| formula | case | theory | remark | result |
|---|---|---|---|---|
| HfSiO4 glass | reaction Hf-O + H2 → Hf-H + H-O of one molecule with one Hf-O bond, transition structure for attack on a 2.1 Å bond picked for a low-energy TS, target Hf 5-fold coordinated by O, leaving O 3-fold by Hf at 97° and 108° to the bond | r²SCAN+rVV10 | a learned potential made the glass; the attacked bond doesn't fully break | Bader charge of the attacked Hf 2.55 e; Bader charge of the leaving O -1.31 e; Bader charge of the molecule's attacking H -0.51 e; Bader charge of the transferred H 0.56 e |
| HfO2 glass | reaction Hf-O + NH3 → Hf-NH2 + H-O of one molecule with one Hf-O bond, at the top of the reaction barrier for one typical 2.25 Å bond, first shell of the attacked Hf: 6 O, of the leaving O: 3 Hf at 106° and 140° to the bond | r²SCAN+rVV10 | a learned potential made the glass; other bonds change too; the attacked bond doesn't fully break | Bader charge of the attacked Hf 2.61 e; Bader charge of the leaving O -1.28 e; Bader charge of the molecule's N -1.51 e; Bader charge of the transferred H 0.54 e |
| Hf2Si2O5N2 glass | reaction Hf-N + H2O → Hf-OH + H-N of one molecule with one Hf-N bond, at one 2.01 Å bond picked for a low transition state, with the attacked Hf bonded to 3 O and 2 N, and the leaving N to 4 Hf at angles of 96°, 103° and 151° to the bond, at the transition state | r²SCAN+rVV10 | a learned potential made the glass; other bonds change too; the attacked bond doesn't fully break | Bader charge of the attacked Hf 2.46 e; Bader charge of the leaving N -1.73 e; Bader charge of the molecule's O -1.32 e; Bader charge of the transferred H 0.57 e |